{"formula": "bare, unpassivated (-111) surface of the monoclinic polymorph of HfO2", "case": "F atom (bonded to Hf of the surface) of reacted SiMe3F (split into C3H9Si (on O) and F (on Hf)), areal coverage of 0.76 per square nanometer", "xc": "r²SCAN ΔSCF on r²SCAN+rVV10 geometries", "remark": "not checked against measurements; other products may be lower", "core-level F 1s binding-energy shift (relative to F bonded to Si in gaseous SiMe3F) [eV]": -2.68, "initial-state part of the F 1s shift (relative to F bonded to Si in gaseous SiMe3F) [eV]": -0.45, "final-state (screening) part of the F 1s shift (relative to F bonded to Si in gaseous SiMe3F) [eV]": -2.23}
{"formula": "(0001) surface of β-Si3N4 with OH and NH coverages of 6.0 and 6.0 nm⁻²", "case": "F atom (bonded to Mo; one of 5 alike) of intact adsorbed MoF6, areal coverage of 0.67 per square nanometer", "xc": "PBEsol ΔSCF on r²SCAN+rVV10 geometries", "remark": "not checked against measurements; the surface is metastable, as it has a lower form; a bond of the surface opens; less sure, as electrons probably drifted into a level that the hole pulls down", "ΔBE(F 1s) vs. F bonded to Mo in MoF6(g) [eV]": -3.05}